Computed values

- nitrogen-on-oxygen substitutional defect in InGaZnO₄ (amorphous, 3 K/ps cooling), at an O site originally bonded to In at 2.06 Å, In at 2.09 Å, In at 2.10 Å: HSE06 (relaxed in HSE06) (remark: a learned potential made the glass; not checked against measurements, and a related check on crystals missed; one site in one model) incorporation energy of ½N₂ into the O vacancy (initial charge 0, final charge -1, Fermi energy at the CBM, negative if exothermic) 0.86 eV, incorporation energy of ½N₂ into the O vacancy (initial charge +2, final charge -1, Fermi energy at the CBM, negative if exothermic) -0.01 eV